Calculated properties

We ran DFT-PBEsol on TiNb2WC4 (space group R3m) and found that its lowest zone-center optical phonon frequency (negative if imaginary) is 89.01 1/cm.